With r²SCAN+U, we obtain for ilmenite nickel(II) titanate in R-3, No. 148 a rms displacement along one axis at 298 K (Ni) of 0.064 Å, a rms displacement along one axis at 298 K (Ti) of 0.061 Å and a rms displacement along one axis at 298 K (O) of 0.070 Å.

With r²SCAN+rVV10, we obtain for beta-TeO2 in Pbca a rms displacement along one axis at 298 K (Te) of 0.097 Å and a rms displacement along one axis at 298 K (O) of 0.117 Å.

Calculations on C15 Ir2La with r²SCAN yield a rms displacement along one axis at 298 K (La) of 0.084 Å and a rms displacement along one axis at 298 K (Ir) of 0.073 Å.

With r²SCAN+rVV10, we obtain for CuAu-I In0.5Al0.5As a rms displacement along one axis at 298 K (In) of 0.103 Å, a rms displacement along one axis at 298 K (Al) of 0.098 Å and a rms displacement along one axis at 298 K (As) of 0.094 Å.

With r²SCAN, we obtain for Ba3Fe2O5Te in P4/mmm a rms displacement along one axis at 298 K (Ba) of 0.083 Å, a rms displacement along one axis at 298 K (Fe) of 0.075 Å, a rms displacement along one axis at 298 K (O) of 0.091 Å and a rms displacement along one axis at 298 K (Te) of 0.092 Å.

Calculations on tetragonal Al2Au2Sr in P4/nmm, No. 129 with r²SCAN yield a rms displacement along one axis at 298 K (Sr) of 0.098 Å, a rms displacement along one axis at 298 K (Au) of 0.107 Å and a rms displacement along one axis at 298 K (Al) of 0.106 Å.

With r²SCAN, we obtain for KIn(TeO3)2 in Pnma a rms displacement along one axis at 298 K (K) of 0.125 Å, a rms displacement along one axis at 298 K (In) of 0.085 Å, a rms displacement along one axis at 298 K (Te) of 0.093 Å and a rms displacement along one axis at 298 K (O) of 0.122 Å.

Calculations on ZnP2S6 in C2/c with r²SCAN yield a rms displacement along one axis at 298 K (Zn) of 0.128 Å, a rms displacement along one axis at 298 K (P) of 0.096 Å and a rms displacement along one axis at 298 K (S) of 0.121 Å.

Calculations on monoclinic Ba3Ge2N2 in P2_1/m, No. 11 with r²SCAN+rVV10 yield a rms displacement along one axis at 298 K (Ba) of 0.099 Å, a rms displacement along one axis at 298 K (Ge) of 0.103 Å and a rms displacement along one axis at 298 K (N) of 0.110 Å.

Calculations on C49 TiSi2 in Cmcm with r²SCAN yield a rms displacement along one axis at 298 K (Ti) of 0.056 Å and a rms displacement along one axis at 298 K (Si) of 0.067 Å.

With r²SCAN, we obtain for monoclinic AlCs3O3 in P2_1/c, No. 14 a rms displacement along one axis at 298 K (Cs) of 0.159 Å, a rms displacement along one axis at 298 K (Al) of 0.117 Å and a rms displacement along one axis at 298 K (O) of 0.151 Å.

With r²SCAN, we obtain for L1₂-ordered AgPt3 a rms displacement along one axis at 298 K (Pt) of 0.077 Å and a rms displacement along one axis at 298 K (Ag) of 0.077 Å.